We ran HSE06 ΔSCF on r2SCAN geometries on an In atom (with a share of the trapped electrons; neighbours O at 2.06, 2.21, 2.29 and 2.31 Å; nearest metal Zn at 2.61 Å; 2.68 Å from the defect) at interstitial H (charge -1; as a hydroxyl; nearest metals Zn at 2.4 Å, Zn at 2.6 Å, Zn at 2.6 Å, Ga at 2.7 Å and In at 2.7 Å) in amorphous 1:1:4 indium-gallium-zinc oxide (remark: not checked against measurements; a learned potential made the glass; the structure isn't a minimum in HSE06; it may ionize in a larger cell; metals trap two of the electrons, and in HSE06 such forms are almost never as stable as charge +1; without the cell's charged background, about 0.2 eV higher per unit of positive charge) and found that its In 3d BE shift vs. mean In BE of the defect-free film is -0.96 eV.